{"compound": "CuPd₂Ca₂ (100)", "space_group": "Fdd2, No. 43", "system": "4.8 Å thin film", "method": "HSE06", "electronic density of states near the Fermi level (within about 0.2 eV) [states/eV per atom]": 0.240}